Calculated properties

compound & space group & functional & result \\
\hline
SrPdGa$_2$ & R-3m & r2SCAN & volume magnetization μ$_{0M}$ 0.079 T; Fermi-level spin polarization 28 % \\
Ag$_2$NiF$_8$ & P2$_1$/c & r2SCAN+U & electron density-of-states effective mass 2.8 m_0; 300 K effective density of conduction-band states N$_C$ 1.2e+20 cm⁻³; spacing of the two lowest conduction bands in the spin channel of the CBM 0.00 eV; effective mass of holes 5.7 m_0; density-of-states mass m$_d$* for holes 5.6 m_0; effective density of states at the valence band edge at 300 K 3.3e+20 cm⁻³ \\
La12Co5Ir & C2/m & r2SCAN+rVV10 & d$_{NN}$(La–Co) 2.74 Å; d$_{NN}$(La–Ir) 2.85 Å \\
MgZr2Ir9 & P4/mmm & r2SCAN & average Bader charge of Mg 1.65 e; average Bader charge of Zr 1.86 e; average Bader charge of Ir -0.60 e \\
NaMgNpBr$_6$ & P-31c & r2SCAN+U & m(Np) 3.78 μ_B \\
GdH2 & Fm-3m & r2SCAN & max. atomic-sphere spin moment m$_s$ 6.93 μ_B \\
Sr2PtHfO6 & C2/m & r2SCAN & rate of change of the band gap with pressure 20.9 meV/GPa; computed dE_g/d ln V -3.78 eV; computed volume deformation potential of the minimum direct band gap -4.09 eV; K 181 GPa \\
Cl$_2$K$_5$O$_2$Rb & No. 38 & r2SCAN+rVV10 & d$_{NN}$(K–O) 2.56 Å; d$_{NN}$(Rb–O) 2.73 Å; d$_{NN}$(K–Cl) 3.14 Å \\
YNi$_2$Al & P6$_3$/mmc & r2SCAN & bulk elastic modulus 98 GPa \\
Y$_3$ZnIn$_2$ & P-3m1 & r2SCAN & unscreened Drude ħω_p 3.00 eV; smallest principal value of unscreened ħω_p 2.92 eV; energy of the lowest-lying plasmon 12.55 eV; −Re(ε)/Im(ε) at a wavelength of 633 nm 0.04; fraction of incident sunlight absorbed by an opaque specimen 43 %; daylight transmittance of a 10 nm film 20 % \\
KBH$_4$ & R-3m & r2SCAN with spin–orbit coupling & valence-band spin splitting Δ$_v$ 0.00 meV; k-linear spin-splitting coefficient of the valence band 0.00 eV Å; conduction-band spin splitting Δ$_c$ 0.00 meV; spin-splitting coefficient α for conduction electrons 0.00 eV Å \\
Sc2Zr3Si4 & P21/c & r2SCAN & Im ε$_{inter}$ at ħω = 0.5 eV 66; Im ε$_{inter}$ at ħω = 0.75 eV 42; Im ε$_{inter}$ at ħω = 1 eV 25; Im ε$_{inter}$ at ħω = 1.25 eV 16; Im ε$_{inter}$ at ħω = 1.5 eV 17; Im ε$_{inter}$ at ħω = 2 eV 16 \\
Ba$_2$CeTcO$_6$ & Fm-3m & r2SCAN & distance to the convex hull 0.0 meV/atom; cohesive energy (E$_{coh}$) 6.07 eV/atom; mass density 6.65 g cm⁻³ \\
HfPdAu & I4mm & r2SCAN & real part of the dielectric constant at a wavelength of 633 nm 11; optical dielectric constant (imaginary part, 633 nm) 7.2 \\
Ta6CrPt & I4/mmm & r2SCAN & width of the hyperbolic region 0.00 eV; average interband contribution to Im(ε) in the 800–2500 nm range 55 \\
AuSn$_5$P$_4$ & I4/mmm & r2SCAN & plasma frequency 6.72 eV; rms band velocity at the Fermi level 9.70 ×10⁵ m/s; bulk resistivity × electron mean free path 11.4 ×10⁻¹⁶ Ω m²; minimum plasma frequency 4.58 eV; largest principal plasma frequency 7.57 eV; resistivity–mean free path product along the best axis 9.10 ×10⁻¹⁶ Ω m² \\
V$_4$O$_5$F$_7$ & P1 & r2SCAN+U & splitting between the top valence band and the next same-spin band 0.01 eV \\
BiSnSe & R3m & r2SCAN+rVV10 & real part of the dielectric constant at a wavelength of 633 nm 14; optical dielectric constant (imaginary part, 633 nm) 22 \\
SrCdZnO$_3$ & P2$_1$/m & r2SCAN shifted to the HSE06 gap & refractive index extrapolated to infinite wavelength 2.02; optical permittivity ε$_{opt}$ 4.09; RI at 589 nm 2.10; Δn (long-wavelength limit) 0.023; birefringence (λ = 589 nm) 0.023; energy at which direct absorption first reaches 1 per micrometre 2.99 eV \\
Mg2TiPd3 & P4/mmm & r2SCAN & magnitude of the Ti quadrupole coupling constant 1.88 MHz; highest-frequency Ti NQR line 0.402 MHz \\
InGaAl2O6 & C2/c & HSE06 & computed E$_g$ 3.54 eV \\
Y$_4$Mo$_2$Al$_3$C$_3$ & C2/c & r2SCAN & cell volume per atom 17.8 Å³/atom \\
GdCr$_2$Si$_2$ & I4/mmm & r2SCAN & average interband contribution to Im(ε) in the 800–2500 nm range 18 \\
LaYSb$_2$O$_8$ & I-4 & HSE06 & computed smallest direct band-gap energy E$_g$,dir 4.46 eV; computed E$_{gap}$ with SO coupling 4.44 eV; computed minimum vertical band gap in the presence of SOC 4.44 eV \\
Mg$_2$Al$_2$S$_5$ & P-3m1 & r2SCAN+rVV10 & B/G 1.75; longitudinal elastic wave velocity (v$_l$) 5.80 km s⁻¹; shear wave velocity 3.30 km s⁻¹; mean acoustic wave velocity 3.67 km s⁻¹; Debye temperature (Θ$_D$) 404 K; κ$_{min}$ 0.94 W/(m·K) \\
Cs$_2$TlFeF$_6$ & Fm-3m & r2SCAN+U & max. atomic-sphere spin moment m$_s$ 4.08 μ_B \\
Cs$_2$ZnPdCl$_6$ & I4/mmm & r2SCAN+rVV10 & average Bader charge of Cs 0.88 e; average Bader charge of Zn 1.18 e; average Bader charge of Pd 0.71 e; average Bader charge of Cl -0.61 e \\
C$_{22}$H$_{24}$Cd$_2$N$_6$O$_{14}$ & P-1 & HSE06 & computed smallest direct band-gap energy E$_g$,dir 4.12 eV; computed E$_{gap}$ with SO coupling 4.09 eV \\
BiMgMnO$_6$ & P-1 & r2SCAN & size of the spin moment per manganese atom with spin-orbit interaction included 2.36 μ_B; net μ$_{spin}$ (SOC) 1.00 μB per formula unit \\
Mn$_2$Pd$_8$Si & Immm & r2SCAN & average Bader charge of Mn 0.94 e; average Bader charge of Pd -0.39 e; average Bader charge of Si 1.24 e \\
CsYGe$_2$Cl$_8$ & P-1 & r2SCAN+rVV10 shifted to the HSE06 gap & refractive index for 589 nm light polarised at an angle of 35° to the a-axis 1.83; principal refractive index at 589 nm (axis inclined 18° to c) 1.88; refractive index n at 39° from [010] (λ = 589 nm) 1.94 \\
La$_3$NpO$_8$ & Cmcm & r2SCAN shifted to the HSE06 gap & refractive index extrapolated to infinite wavelength 2.15; optical permittivity ε$_{opt}$ 4.63; RI at 589 nm 2.22; Δn (long-wavelength limit) 0.008; birefringence (λ = 589 nm) 0.012; V$_d$ 19 \\